First-principles data

Crystal, Space group, System, Theory, Remark, Substitution energy [eV]
PdSe2, Pa-3, "Ca substituting for Pd, 1 in 16", PET-OMAD-S (machine-learned potential), -, -2.08
Y8SiAs4S3, R-3m, "germanium substituting for arsenic (site 1 of 2), 1-in-8 replacement", PET-MAD-S 1.6 (machine-learned potential), -, 1.58
CaAg2In2, Fmmm, "magnesium substituting for indium (5-fold site), 1-in-12 replacement", r²SCAN, doubtful: it includes the strain energy of another functional's geometry, 0.41
NbTi3O8, Pmm2, "Cl substituting for O (site 2 of 6), 1 in 16", HSE, doubtful: it includes the strain energy of another functional's geometry, 2.94
Ti3B4, C2/m, "aluminum substituting for boron (3-fold site), 1-in-20 replacement", GGA-PBEsol, -, 3.93
PtPdTe3S, -, "gold substituting for platinum in a sheet, 1-in-4 replacement", DFT-LDA, -, 1.16
SnSi3, Pm, "Sb substituting for Sn (site 3 of 3), 1 in 6", HSE, -, 0.32
MgIn2Se4, I-4, "mercury substituting for indium (site 1 of 2), 1-in-10 replacement", LAK, doubtful: it includes the strain energy of another functional's geometry, 3.05